{"formula": "antimony cluster (n = 5) on a bare ZrN(100) substrate", "case": "unreacted on the surface", "xc": "DFT (PBEsol)", "remark": "the same calculation in r2SCAN+rVV10 missed its lab check; the flat form isn't level", "flat-lying to heaped or upright conversion energy [eV]": 0.39}
{"formula": "β-Si3N4(0001) with 6.0 NH2/nm² and 6.0 NH/nm²", "case": "band of the umbrella of CH3 bonded to C (2 modes per cell) at the reacting site after the step Ru(dmbd)(CO)3 → Ru(dmbd)(CO)2* + CO (dmbd = 2,3-dimethylbutadiene), in-plane cell area of 1.5 nm²", "xc": "r²SCAN+rVV10", "remark": "not checked against measurements; the product may have lower forms", "IR band intensity per simulation cell (electric field along the surface normal) [km/mol]": 3.5}